Calculated properties

Crystal	Symmetry	Theory	Absorption of a small sphere in water (400 to 700 nm) [μm²/μm³]	Absorption of a small sphere in water (700 to 1350 nm) [μm²/μm³]
Y2NiIn2Sn4	Cmmm	r2SCAN meta-GGA	14	5.3
Ir5Rh4	#139	r2SCAN meta-GGA	6.4	1.7
AlGe4La2Pt3	#115	r2SCAN meta-GGA	15	7.2
Al3Rh2RuSc3	#189	r2SCAN meta-GGA	14	7.3
IrNi2Sc3Sn3	#189	r2SCAN meta-GGA	12	4.1
CaMnIrSi2	I-4m2	r2SCAN meta-GGA	16	6.1
Sr4Ni3C5	C2/m	r2SCAN meta-GGA	19	7.6
Sc4Rh2PdGa	R-3m	r2SCAN meta-GGA	21	7.7
Cu9Mg3Y2	#21	r2SCAN meta-GGA	21	3.3
RuSn	#221	r2SCAN meta-GGA	14	6.4
Ge3Pt4SiSr2	#115	r2SCAN meta-GGA	30	4.9
Ni4Sc3Sn4	#71	r2SCAN meta-GGA	15	6.3